Simulation summary

- reaction Rh(acac)(CO)2* + H* → Rh(CO)2* + Hacac* on Rh(211), Hacac: acetylacetone (enol), acac: acetylacetonate: optB88-vdW//rev-vdW-DF2 (remark: this method puts whole depositions too far uphill) reaction energy (each species adsorbed separately) 0.05 eV
- amorphous SiO2 with 4.1 OH per nm², reaction [C4H7O2]* + HfCl4 → Cl* + [C4H7O2]HfCl3 at a full inhibitor layer of butanoic acid (bound by nPrCOOH + OH* → C4H7O2* + H2O; 3.4 per nm²), less one molecule per cell,, 1.45 nm² cell: HSE06-D3(BJ)//r²SCAN+rVV10 (remark: not checked against measurements; one patch of a glass that a learned potential made; the slab has a lower form) reaction energy (from the separated reactants to the adsorbed products) -0.42 eV
- surface reaction CCHCCH₂O_ads → CCHCCHO_ads + H_ads on single-crystal Ru(101̄1): RPBE//rev-vdW-DF2 (remark: not checked against measurements) reaction energy (each species adsorbed separately) -0.45 eV
- amorphous HfO₂ surface bearing 6.7 OH groups per nm², reaction SiMe2(NMe2)2 → SiMe2(NMe2)* + NMe2* (SiMe2(NMe2)2 = bis(dimethylamino)dimethylsilane), 1.19 nm² cell: rev-vdW-DF2//r²SCAN+rVV10 (remark: not checked against measurements; one patch of a glass that a learned potential made; other bonds change too) reaction energy (from the separated reactants to the adsorbed products, with the surface annealed) -0.45 eV
- amorphous Si₃N₄ with 4.3×10¹⁴ cm⁻² NH₂ and 4.3×10¹⁴ cm⁻² NH, reaction N-H* + Hf(OtBu)4 → N-Hf(OtBu)3* + tBuOH (Hf(OtBu)4 = tetrakis(tert-butoxo)hafnium) at a full inhibitor layer of butanal (bound by butanal → C4H8O*; 0.9 per nm²), 1.16 nm² cell: ωB97M-V//r²SCAN+rVV10 (remark: not checked against measurements; its edge-sharing tetrahedra may be unusually reactive; one patch of a glass that a learned potential made; the slab has a lower form) reaction energy (from the separated reactants to the adsorbed products) -1.59 eV
- CHCHCCHO* + O* → CHCHCCO* + OH* on Ir(111): r²SCAN+rVV10//rev-vdW-DF2 (remark: not checked against measurements) reaction energy (each species adsorbed separately) 0.28 eV
- reaction MoCp(CO)2(NO)* → Mo(CO)2(NO)* + (Cp)* on Mo(321): optB88-vdW//rev-vdW-DF2 (remark: this method puts whole depositions too far uphill) reaction energy (each species adsorbed separately) -0.64 eV
- surface reaction SiF₂* → SiF* + F* on the Si-terminated IrSi(011) surface (axes b < a < c): RPBE//rev-vdW-DF2 (remark: not checked against measurements) reaction energy (each species adsorbed separately) -0.02 eV
- CH₂CNC* → CH₂C* + CN* on Co/Si-terminated CoSi(100): RPBE//rev-vdW-DF2 (remark: not checked against measurements) reaction energy (each species adsorbed separately) 0.40 eV
- the reaction CH3NH* → CH3* + NH* on Al/Ir-terminated IrAl(110): r²SCAN+rVV10//rev-vdW-DF2 (remark: not checked against measurements) reaction energy (each species adsorbed separately) -0.14 eV
- CF(ads) → C(ads) + F(ads) on W(110): r²SCAN+rVV10//rev-vdW-DF2 (remark: not checked against measurements) reaction energy (each species adsorbed separately) -1.50 eV
- rearrangement of adsorbed Ta(NH₃)I₃ to adsorbed Ta(NH₂)(HI)I₂ on the N-terminated (101̄1) surface of ε-TaN: rev-vdW-DF2 (remark: this method puts whole depositions too far uphill) reaction energy (each species adsorbed separately) 1.41 eV
- SiBrCl* → SiCl* + Br* on the Si-terminated tetragonal MoSi₂(112) surface: RPBE//rev-vdW-DF2 (remark: not checked against measurements; the surface itself rearranges) reaction energy (each species adsorbed separately) -0.40 eV
- Ti(NH₂)I₄* → TiI₄* + NH₂* on N/Ti-terminated TiN(100): RPBE//rev-vdW-DF2 (remark: this method puts whole depositions too far uphill; an adsorbed state has a lower form, perhaps behind a barrier) reaction energy (each species adsorbed separately) 1.05 eV
- bare Cu(111), reaction PhPO3H2 → C6H6O3P* + H* (by C-H scission; PhPO3H2 = phenylphosphonic acid), 0.88 nm² cell: optB88-vdW//r²SCAN+rVV10 (remark: not checked against measurements) reaction energy (from the separated reactants to the adsorbed products) 0.02 eV
- decomposition of surface-bound Si₃H₈ to SiH₃SiH₂SiH₂* and H* on Ru/Si-terminated CsCl-type RuSi (110): rev-vdW-DF2 (remark: not checked against measurements; an adsorbate has partly split) reaction energy (each species adsorbed separately) 0.16 eV
- CH₃CH₂CH₃_ads → CH₃CH₂CH₂_ads + H_ads on aluminum-terminated Al₃Ta(110): r²SCAN+rVV10//rev-vdW-DF2 (remark: not checked against measurements) reaction energy (each species adsorbed separately) 0.64 eV
- bond-breaking step that turns adsorbed CH₃N(C)CH₂CH₂N(CH₃)CH₃ into adsorbed CH₃N(C)CH₂CH₂N(CH₂)CH₃ plus hydrogen adatom on Al/Ni-terminated NiAl(110): rev-vdW-DF2 (remark: not checked against measurements) reaction energy (each species adsorbed separately) 0.54 eV
- clean AlAs(110), reaction In(CH3)3(g) → In(CH3)2* + CH3* (dissociative adsorption; In(CH3)2 goes to the As atom and CH3 to the Al atom) at two bonded surface atoms (bare Al and bare As), 1.36 nm² cell: r²SCAN+rVV10 (remark: not checked against measurements) reaction energy (from the separated reactants to the product) -2.07 eV
- reaction star-C4* → CCC* + C* on Al-terminated θ-CuAl2(001), star-C4: three bare carbon atoms around a fourth: r²SCAN+rVV10//rev-vdW-DF2 (remark: not checked against measurements; the surface itself rearranges) reaction energy (each species adsorbed separately) -1.02 eV
- otherwise hydrogen-terminated Si(001) 2x1 surface, reaction AsH2* + H* → AsH* + H2(g) (elimination from an adsorbed fragment; the group's H leaves with the other site's H) at neighbouring atoms of two dimers in one row (Si-AsH2 and Si-H), 2.36 nm² cell: r²SCAN+rVV10 (remark: not checked against measurements) reaction energy (to the separated products, at the best site found) 1.25 eV
- borosilicate glass (BSG) with 4 B atoms per 15 Si atoms (Si₃₀B₈O₇₂ cell), reaction Si-O + HF → Si-F + H-O of one molecule with one Si-O bond, mean over 3 typical bonds: PBE0-D3(BJ) on r²SCAN+rVV10 geometries (remark: the same calculation in r2SCAN+rVV10 missed its lab check on reaction energies; the glass is a bond-switching model) reaction energy (from the free gas and the empty glass, negative if favourable) 0.27 eV
- clean GaN(101̄0), reaction MoO2Cl2 → MoO2Cl* + Cl* (dissociative adsorption), 0.99 nm² cell: RPBE//r²SCAN+rVV10 (remark: not checked against measurements) reaction energy (from the separated reactants to the product) -1.72 eV
- amorphous carbon-doped silicon oxide (SiCOH) with a methyl/Si molar ratio of unity (represented by Si₂₂C₂₂O₃₃H₆₆), reaction Si-O + H2O → Si-OH + H-O of one molecule with one Si-O bond, at one 1.62 Å bond picked as typical, with the attacked Si bonded to 3 O and 1 C, and the leaving O to 2 Si at an angle of 168° to the bond: PBE0-D3(BJ) on r²SCAN+rVV10 geometries (remark: the same calculation in r2SCAN+rVV10 missed its lab check on reaction energies; the glass is a bond-switching model) reaction energy (from the free gas and the empty glass, negative if favourable) -0.13 eV